Simulation summary

a HfO2(001) thin-film capacitor (polar Pca21 phase, VO2-terminated SrVO3(001) electrodes, short-circuited) (8 cation planes thick, cubic perovskite SrVO3 strained to fit the film, abrupt single-domain model, polarization counted from cubic fluorite, at the interface that the polarization points away from) was studied in r2SCAN+rVV10 (remark: not checked against measurements; the electrode is strained by up to 7.2%; an electrode reconstructed), where its areal density of contacts from the film's Hf to the electrode's V equals 15.3 per nm², its shortest length of contacts from the film's Hf to the electrode's V equals 3.04 Å and its mean length of contacts from the film's Hf to the electrode's V equals 3.60 Å.